DFT results

Q: What does HSE06 + transition-state theory with a kT/h prefactor give for normal O site near the interface of an amorphous Al2O3 film on amorphous In3GaZn2O8 (5.2 Å into the amorphous Al2O3 from interface 1, total charge +1, reaction: O-H → H on another O, sought towards the channel's middle) (remark: one path at one site in one model; not checked against measurements)?
A: The base-10 logarithm of the zero-point-corrected forward rate in s⁻¹ at 125 °C is 8.3, the base-10 logarithm of the zero-point-corrected forward rate in s⁻¹ at 400 °C is 10.4, the base-10 logarithm of the reverse rate constant (s⁻¹) including zero-point energy at 125 °C is 5.7 and the base-10 logarithm of the reverse rate constant (s⁻¹) including zero-point energy at 400 °C is 8.9.

Task: estimate the DFT (r2SCAN) result for Al on Si's site next to interstitial Cu in diamond cubic Si (Fd-3m) (in its lowest form at each charge).
Answer: Ω_rel at q = 0 9.5 Å^3, rate of change of formation energy with (001) in-plane biaxial tensile strain at charge 0 -73 meV/%, minimum ∂E_form/∂ε over orientations, uniaxial tension along [110] with lateral relaxation, charge state 0 -44 meV/% and strain derivative of the defect formation energy for uniaxial stress along [110] (tensile strain positive), charge state 0, maximum over defect orientations -24 meV/%

Task: estimate the DFT-PBEsol result for La-doped polar orthorhombic (Pca2_1) ZrO2 with La on 6.25% of cation sites, compensating vacancies on 1.56% and uncompensated vacancies on 1.56% of the O sites (zero stress, single Zr30La2O62 SQS cell, homogeneous polarization switching with polar and spacer layers interchanged) (remark: the same calculation in r2SCAN+rVV10 missed its lab check; real films switch at far lower fields).
Answer: intrinsic Ec from the steepest slope of the path (forward) 7.6 MV/cm and intrinsic coercive field from the maximum slope of the switching path, backward 3.3 MV/cm

Q: What does a collision-limit estimate on ωB97M(2)//PBE0-D3(BJ) give for the gas-phase reaction [Lu(OEt)3]2 → 2 Lu(OEt)3 (remark: not checked against measurements)?
A: The log10 of the upper-bound first-order rate constant (s⁻¹) in the high-pressure limit at 200 °C is -10.2, the log10 of the upper-bound first-order rate constant (s⁻¹) in the high-pressure limit at 300 °C is -4.3 and the log10 of the upper-bound first-order rate constant (s⁻¹) in the high-pressure limit at 400 °C is -0.1.

Q: What does r2SCAN-D4//ωB97X-D3(BJ) give for the gas-phase dissociative ionization e⁻ + InMe(NHMe) → InMe⁺ + NHMe + 2 e⁻ (remark: not checked against measurements)?
A: The 0 K thermochemical limit for the reaction is 8.58 eV.

Q: What does DFT-PBEsol give for nitrogen at the Σ5 (001) twist grain boundary in body-centered cubic molybdenum (areal solute density 1/0.99 nm⁻²) (remark: only its sign in r2SCAN was checked against measurements)?
A: The Rice-Wang change in work of separation per solute atom, solute left in its as-cleaved position (negative if embrittling) is -0.12 eV.

Q: What does detailed balance with unit sticking on optB88-vdW//rev-vdW-DF2 give for a cyclo[CH2CH2CH2CH2CH2CH2] adsorbate on tetragonal MoSi2(112) with Si termination (remark: the same calculation in rev-vdW-DF2 missed its lab check on binding energies)?
A: The base-10 logarithm of the desorption rate constant in s⁻¹ at 200 °C is 9.8, the base-10 logarithm of the desorption rate constant in s⁻¹ at 300 °C is 10.7 and the base-10 logarithm of the desorption rate constant in s⁻¹ at 400 °C is 11.3.

Task: estimate the CCSD(T)//PBE0-D3(BJ) result for the gas-phase reaction Sn(OEt)4 + HF → SnF(OEt)3 + EtOH (remark: not checked against measurements).
Answer: enthalpy of reaction at 298 K -20.3 kJ/mol